Calculated properties

Formula, System, Theory, Remark, +5/+4 transition level above the VBM of bixbyite In₂O₃ [eV]
near-interfacial O-site N in a heterostructure of amorphous Al₂O₃ on bixbyite-phase In₂O₃(001), 7.2 Å into the bixbyite In2O3 from interface 1, r2SCAN, one site in one model; a lower electronic state wasn't relaxed; the defect moves or rebonds away from this site; an unsure charge correction; the same calculation in HSE06 missed its lab check, 0.22